Computed values

r2SCAN meta-GGA predicts that HoErAg2Se4 in Cmm2, no. 35 has a formation energy of -1.43 eV per atom. r2SCAN meta-GGA predicts that Hf4InC2P in P-6m2, no. 187 has a mean interband ε2 from 800 to 2500 nm of 16. r2SCAN+U gives SrFe(SeO4)2 in P-1, no. 2 an electron effective mass of 0.51 electron masses. r2SCAN meta-GGA gives Sr2Pt4Al5 in Fmmm, no. 69 an interband ε2 (3 eV) of 11 and an interband ε2 (5 eV) of 4.4. r2SCAN+U predicts that AgNi2GaF8 in Cmmm, no. 65 has a gap slope with pressure of -1.7 meV/GPa, a calculated gap slope with log volume of 0.18 eV, a calculated least direct gap slope with log volume of -0.31 eV, a log moment slope with log volume of 0.02 and a hydrostatic bulk modulus of 107 GPa. r2SCAN+rVV10 predicts that C18H18Cu3N18Na2O6 in P-1, no. 2 has an electrons per atom (filled shells, Cu 3d) of 9.3, a band centre from the valence band top (filled shells, Cu 3d) of -2.56 eV, an electrons per atom (filled shells, C 2p) of 2.7, a band centre from the valence band top (filled shells, C 2p) of -5.55 eV, an electrons per atom (filled shells, O 2p) of 4.6 and a band centre from the valence band top (filled shells, O 2p) of -5.13 eV. r2SCAN meta-GGA gives Na3Tm2ScSe6 in C2/m, no. 12 an electron effective mass of 0.65 electron masses. r2SCAN meta-GGA predicts that LaAgGe2S6 in C2/c, no. 15 has an electron mass (at 24° from [101]) of 0.52 m_e, an electron mass (along b) of 0.78 m_e and an electron mass (at 13° from [10−1]) of 4.5 m_e. r2SCAN meta-GGA gives Mn11Ge8 in Pnma, no. 62 a magnetisation of 1.42 T and a spin polarisation at Fermi level of -11 %. Measurements on it find a saturation moment per atom of 0.029 μB (Mn11Cr8 type, ferromagnetic state above 150 K). r2SCAN meta-GGA predicts that CaMg6Ga2 in P4/mmm, no. 123 has a reflectance (450 nm) of 75 %, a reflectance (550 nm) of 74 %, a reflectance (633 nm) of 75 % and a reflectance (650 nm) of 75 %. r2SCAN meta-GGA predicts that Sc6Pd5Ge in Immm, no. 71 has an electrons per atom (filled shells, Ge 4p) of 3.4 and a band centre from the Fermi level (filled shells, Ge 4p) of -2.85 eV. r2SCAN+U+rVV10 shifted to the HSE06 gap predicts that KTi2Br6 in C2/m has a refractive index at long wavelengths of 2.28, an electronic permittivity of 5.19, a refractive index at 589 nm of 1.80, a birefringence at long wavelengths of 1.037, a birefringence at 589 nm of 0.412 and an onset of direct absorption at 1 per μm of 0.80 eV.